DFT results

- MgLa2GeO6 (R-3), Te at the Mg position (Te_{Mg}), 1 out of 4: DD-r2SCANH calculated width of the largest electronic gap close to E_F 3.692 eV, calculated ε(lowest unoccupied) − ε(highest occupied) 3.692 eV
- hexagonal zirconium monoxide, B at the O position (B_{O}), 1 out of 18: DFT-PBEsol energy of substitution 5.6 eV